r2SCAN meta-GGA gives an In atom (bonded to 6 O; 2.89 Å from the defect) at interstitial H (charge +1; as a hydroxyl; nearest metals Zn at 2.4 Å, In at 2.7 Å, In at 2.9 Å, Zn at 2.9 Å and In at 2.9 Å) in amorphous form of InGaZnO4 (remark: such values missed their lab check, which had only other elements; a learned potential made the glass; includes a lasting rearrangement of the glass) a C_Q(¹¹⁵In) of 188 MHz and a quadrupole asymmetry parameter η of 0.48.